According to r²SCAN, an O atom (bonded to 3 Ga and 1 Zn; 3.61 Å from the defect) at an O vacancy holding one H (charge +1; as H on metal; the missing O was bonded to 2 In and 1 Ga; nearest metals Ga at 1.8 Å, In at 2.3 Å, In at 2.4 Å, Ga at 3.3 Å and Zn at 3.4 Å) in underdense amorphous InGaZnO$_{4}$ of density 4.75 g/cm³ (remark: such values missed their lab check; a learned potential made the glass) has a C_Q(¹⁷O) of -1.82 MHz and a quadrupolar asymmetry of 0.77. At the r²SCAN level, an O atom (bonded to 2 In and 2 Ga at 1.91 to 2.29 Å) in amorphous indium gallium oxide with an atomic In:Ga ratio of 1:1 (defect-free, quenched sample 1) (remark: such values missed their lab check; a learned potential made the glass) shows a C_Q(¹⁷O) of -2.71 MHz and a quadrupolar asymmetry of 0.48.